We ran PBEsol on intermetallic Cu<sub>2</sub>CoSn [Fm-3m, cubic] and found that its ΔE<sub>f</sub> is 0.17 eV atom⁻¹.